| crystal | space group | functional | result |
|---|---|---|---|
| hexagonal ScCu3Ga2 | P63/mmc, no. 194 | r2SCAN | ε2^inter(3 eV) 11; ε2^inter(5 eV) 8.7 |
| orthorhombic RhCuZn6 | Pmm2, no. 25 | r2SCAN | ε2^inter(3 eV) 15; ε2^inter(5 eV) 6.9 |
| trigonal Ni2RhSb6 | P-31m, no. 162 | r2SCAN | ε2^inter(0.5 eV) 27; ε2^inter(0.75 eV) 28; ε2^inter(1 eV) 23; ε2^inter(1.25 eV) 27; ε2^inter(1.5 eV) 36; ε2^inter(2 eV) 47 |
| orthorhombic NbMnNiPt | Pmmm, no. 47 | r2SCAN | ε2^inter(0.5 eV) 27; ε2^inter(0.75 eV) 36; ε2^inter(1 eV) 37; ε2^inter(1.25 eV) 35; ε2^inter(1.5 eV) 41; ε2^inter(2 eV) 36 |